DFT results

Crystal & Symmetry & Case & Functional & Remark & Result \\
\hline
ZnInSn & F-43m & (110) surface, 18.6 Å film & SCAN+rVV10 & - & calculated energy band gap 0.00 eV \\
TlKMg$_2$Cs$_2$Te$_4$ & Cm, monoclinic & - & PET-OMAD-S (machine-learned potential) & - & bulk modulus B$_0$ 13 GPa \\
ordered MoS$_{0.5}$Te$_{1.5}$ & Pmn2$_1$, orthorhombic & - & r2SCAN+rVV10+SOC & - & calculated energy band gap 0.69 eV \\
Cu$_2$Au$_7$ & P$\bar{6}$2m, hexagonal & neutral boron interstitial defect, 27-atom cell & HSE06 & doubtful & electronic density of states near the Fermi level (within about 0.4 eV) 0.229 states/eV per atom \\
NaCl-type TmAs(110) surface & - & 6.1 Å film & PBEsol+SOC & - & maximum atom-resolved spin moment 1.337 Bohr magnetons; maximum on-site orbital magnetic moment (absolute value) 2.364 Bohr magnetons \\
SnInPd$_4$Ca$_2$ & P$\bar{3}$m1, trigonal & neutral vacancy on the tin sublattice, 32-atom cell & r2SCAN & - & electronic density of states near the Fermi level (within about 0.4 eV) 0.434 states/eV per atom \\
Cd4Se3S & P-43m & - & PBEsol & - & density ρ 5.456 g/cc; mean NN distance 2.577 Å; lattice parameter a 6.025 Å; mean bond length at the S site for 4-fold coordination 2.545 Å; mean bond length at the Se site for 4-fold coordination 2.631 Å \\
Al$_6$GaAg$_2$(100) surface & C2/m, monoclinic & 4.2 Å film & r2SCAN & - & surface energy per unit area 1.05 J/m2 \\
Y$_2$SiSe(11$\bar{2}$0) surface & R$\bar{3}$m, rhombohedral & 6.1 Å film & PBEsol & - & surface energy per unit area 1.44 J/m2 \\
cinnabar-type HgO & - & nickel dopant on a mercury site, 1 in 12 & TM & - & net spin magnetic moment per cell 2 Bohr magnetons; maximum atom-resolved spin moment 1.574 Bohr magnetons \\
2H-TaSe2 & P63/mmc & Sb substituting for Se, 2.78% Sb & rVV10 & doubtful: the cells may differ in a second way, such as a distortion that only some of them made, so their differences needn't come from the stated change & electronic density of states near the Fermi level (within about 0.4 eV) 0.656 states/eV per atom \\
MnGe$_2$(101) surface & I4/mcm, tetragonal & 13.2 Å film & r2SCAN & - & surface energy per unit area 0.85 J/m2 \\
Ti$_2$HfSiO$_8$(010) surface & Cmm2, orthorhombic & 9.7 Å film & PBEsol & - & surface energy per unit area 0.99 J/m2 \\
ordered V$_7$W$_{0.5}$Mo$_{0.5}$ & Cmmm, orthorhombic & neutral vacancy on the vanadium sublattice (site 5 of 6), 32-atom cell, from the pure elements & optB88-vdW & doubtful: it includes the strain energy of another functional's geometry & ΔE$_f$ 2.83 eV \\
MgSe & Cm, monoclinic & - & HSE06 & - & conduction-band effective mass 0.21 m_0 \\
Ni$_7$Zr$_2$ & C2/m, monoclinic & - & SOGGA & - & electronic density of states near the Fermi level (within about 0.2 eV) 0.876 states/eV per atom \\
Pb$_7$S$_2$Se$_2$Te$_3$ & C2/m, monoclinic & neutral lithium interstitial defect, 42-atom cell & N12 & - & calculated width of the largest electronic gap close to E$_F$ 0.553 eV; calculated occupied-unoccupied gap 0.000 eV \\
Mo$_4$Ti(0001) surface & R$\bar{3}$m, rhombohedral & 4.5 Å film & PET-OMAD-S (machine-learned potential) & - & surface energy per unit area 3.06 J/m2 \\
TlLi$_2$AsS$_4$(100) surface & I$\bar{4}$2m, tetragonal & 13.2 Å film & r2SCAN+SOC & doubtful: it includes the strain energy of another functional's geometry & surface energy per unit area 0.29 J/m2 \\
rhombohedral MoB$_2$ & - & tin dopant on a molybdenum site, 1 in 8 & HSE06 & - & electronic density of states near the Fermi level (within about 0.4 eV) 0.187 states/eV per atom \\
Ag$_4$Au$_5$Pt(101) surface & P4/mmm, tetragonal & 11.3 Å film & N12 & - & E$_{vac}$ − E$_F$ 4.35 eV \\
Pt$_3$PdTe$_7$Se & P1, triclinic & - & PBEsol & - & average volume per atom 23.2 Å³/atom \\
W$_4$V$_9$ & R$\bar{3}$m, rhombohedral & neutral vacancy on the vanadium sublattice (6-fold site), 52-atom cell, V-rich & r2SCAN & - & ΔE$_f$ 2.41 eV \\
RuZrLa$_2$As$_2$O$_2$ & P$\bar{4}$m2, tetragonal & - & vdW-DF & - & calculated energy band gap 0.00 eV \\
Pd$_3$Pt$_3$GeSi$_2$ & P3, trigonal & neutral oxygen interstitial defect, 27-atom cell & LAK & - & electronic density of states near the Fermi level (within about 0.4 eV) 0.281 states/eV per atom \\
KCaBr3 & R-3 & - & OFR2 & - & calculated width of the largest electronic gap close to E$_F$ 4.939 eV; calculated occupied-unoccupied gap 4.939 eV \\
CrW$_3$B$_4$(100) surface & Imm2, orthorhombic & 6.1 Å film & PBEsol & - & surface energy per unit area 4.05 J/m2 \\
Co$_3$Si(101) surface & I4/mcm, tetragonal & 8.0 Å film & PBEsol+DMFT & - & largest local d moment surviving at long times in the paramagnet 1.207 Bohr magnetons; maximum short-time (τ = 0) d-shell moment 1.710 Bohr magnetons; effective mass enhancement 2.290 \\
Ni$_4$CoFe$_5$ & P4/m, tetragonal & - & HISS & doubtful: the cells may be in different spin or electronic states, so their differences needn't come from the stated change & total magnetic moment per atom 2.04 μ_B/atom \\
Fe$_4$Ta$_4$TiHf$_7$ & C2/m, monoclinic & - & r2SCAN & - & mean bond length at the Ti site for 13-fold coordination 3.097 Å; mean bond length at the Hf site for 13-fold coordination 3.020 Å \\
ordered Hf$_{0.5}$Zr$_{0.5}$Ta$_2$ & F$\bar{4}$3m, cubic & neutral vacancy on the tantalum sublattice, 24-atom cell, from the pure elements & BEEF-vdW & doubtful: it includes the strain energy of another functional's geometry & ΔE$_f$ 1.06 eV \\
ZnHgCd$_4$Te$_6$ & Cm, monoclinic & - & HSE06 & - & lattice parameter a 17.02 Å; cell parameter along the b axis 4.584 Å; lattice parameter c 10.93 Å \\